Simulation summary

Crystal & Symmetry & Case & Method & Work function [eV] \\
\hline
(010) monoclinic ScZr2Au6 surface & C2/m & 15.3 Å film & DFT (PBEsol) & 4.52 \\
SrMgZn & - & thin film exposing the (001) face, about 8 Å thick (on the ordered crystal's own axes), with Ba for the outermost Sr & LDA+U+SOC & 2.25 \\
Ta5Mo4 & I4/mmm & (110) surface, 20.4 Å film & DFT-LDA & 4.51 \\
IrRhPd & P-3m1 & (10-10) surface, 7.0 Å film & DFT (PBEsol) & 5.19 \\
(100) tetragonal BaMgAg surface & I4/mmm & 9.4 Å film & DFT (PBEsol) & 2.74 \\
Sc4Ga2O & I4/mmm & (100) surface, 10.4 Å film & DFT (PBEsol) & 3.20 \\
(110) cubic NaReF6 surface & Fm-3m & 8.9 Å film & DFT (PBEsol) & 5.52 \\
(110) tetragonal RhCu8 surface & I4/mmm & 16.1 Å film & r2SCAN meta-GGA & 4.56 \\
(100) tetragonal Nb4W5 surface & I4/mmm & 9.6 Å film & DFT (PBEsol) & 4.07 \\
heterogenite (HCoO2) & R-3m & (10-10) surface, 4.9 Å film & r2SCAN meta-GGA & 6.48 \\
cubic ruthenium monohydride (RuH) & Fm-3m & (110) surface, 9.8 Å film & HISS & 4.09 \\
ErNiAl & P-62m & (10-10) surface, 6.0 Å film & BEEF-vdW & 3.07 \\
(001) orthorhombic ZrPtGa2 surface & Pnma & 19.7 Å film & vdW-DF3-opt2 & 4.16 \\
(001) tetragonal PtCu surface & I41/amd & 15.2 Å film & DFT (PBEsol) & 5.47 \\
U2TlSe6 & Immm & (100) surface, 3.9 Å film & r2SCAN meta-GGA & 4.58 \\
monoclinic chromium diphosphide (CrP2) & C2/m & (100) surface, 14.1 Å film & DFT-LDA & 4.86 \\